DFT results

HSE predicts that v_Ge-Ga_Ge in Ge (at the measured lattice, charge -2, spin 1/2, about Cs symmetry, nucleus: Ga with 3 Ge at 2.43 Å, part of the defect, 3.73 Å from the atom with the most spin) (remark: probably depends on the cell's size; sensitive to the k-mesh; the isotropic part lacks core polarization) has a ⁶⁹Ga principal hyperfine coupling constant (smallest in magnitude) of -9.59 MHz, an intermediate-magnitude principal value of the ⁶⁹Ga hyperfine tensor of -14.0 MHz and a ⁶⁹Ga A-tensor eigenvalue of largest magnitude of -18.4 MHz.